First-principles data

Within HSE06, Sb$_{3}$Al$_{2}$N$_{5}$ (space group I-4m2, No. 119) (remark: without LO-TO splitting) is found to have a maximum zone-center phonon frequency (no LO-TO splitting) of 738 cm⁻¹.

Al$_{2}$RuTi (space group F-43m, No. 216) (P = 4 GPa) was studied in HSE06, where its calculated direct band gap equals 0.950 eV.

AgCu2PSe4 (space group I-42m) was studied in r2SCANh, where its calculated band-gap energy equals 1.27 eV.

Within OFR2, W$_{2}$SiGe (space group Cmmm, No. 65) is found to have an enthalpy of formation of 0.38 eV atom⁻¹.

Within PBEsol, Ba3Bi4O9 (space group R32) is found to have a mass per unit volume of 7.577 g/cc, an average nearest-neighbor distance of 2.270 Å, a lattice parameter along the a axis of 6.293 Å, a c of 26.68 Å and a Bi-site bond length averaged over the 6 nearest neighbours of 2.530 Å.

Al$_{2}$CdW (space group I4/mmm, No. 139) was studied in PBEsol (remark: doubtful: it relaxed to a cell whose proportions differ from the given one's by over 8%), where its density of electronic states g(E) within roughly 0.4 eV on either side of the Fermi level equals 0.202 states/eV per atom and its max. Γ phonon freq. (computed cell) equals 347.7 cm⁻¹.

Within HSE06, molybdenum mononitride (MoN) (space group P6$_{3}$/mmc, No. 194) (uniaxial strain ε = +1% along [0001]) is found to have a calculated band-gap energy of 0.00 eV. Experiment gives unstrained MoN (phase not stated) a band gap of 0 eV (a metal, no gap).

Within OFR2, TiAg$_{2}$CaS$_{4}$ (space group I-4, No. 82) is found to have a calculated band-gap energy of 1.41 eV.

Within PBEsol, Nb5Cr (space group Cmmm) is found to have a mean atomic volume of 16.5 Å^3/atom.

Within r2SCAN, Al$_{3}$Rh$_{2}$Mo (space group P4/mmm, No. 123) is found to have a mean atomic volume of 13.8 Å^3/atom.

Within HSE06, NaK$_{3}$N$_{4}$Br$_{2}$ (space group Cm, No. 8) (lattice parameters set to K$_{3}$NaN$_{4}$Cl$_{2}$ values) is found to have a calculated band-gap energy of 0.00 eV.

InAg$_{3}$CaSr (space group Cm, No. 8) was studied in HSE06, where its mean atomic volume equals 26.0 Å^3/atom.

Within PBEsol, MoHfSi$_{2}$C$_{4}$ (space group P3m1, No. 156) (under biaxial strain of +2% in the (0001) plane) (remark: doubtful: the average over energy may be far from the value at the Fermi level itself, and can even change the other way) is found to have a density of electronic states g(E) within roughly 0.2 eV on either side of the Fermi level of 0.334 states/eV per atom.

Within PBEsol, Al$_{2}$Ca$_{3}$Te$_{6}$ (space group R3, No. 146) is found to have a mean atomic volume of 36.6 Å^3/atom.

GaAgP$_{2}$Se$_{5}$S (space group P1, No. 1) was studied in rVV10, where its softest optical mode frequency at q = 0 (negative if unstable) equals 27.75 cm⁻¹.

Ga$_{3}$Al$_{3}$InP$_{4}$Sb$_{3}$ (space group Cm, No. 8) (under biaxial strain of +3% in the (001) plane) was studied in r2SCAN, where its strain energy equals 16.72 meV atom⁻¹ and its mean in-plane normal stress in the tension-positive convention equals 3.521 GPa.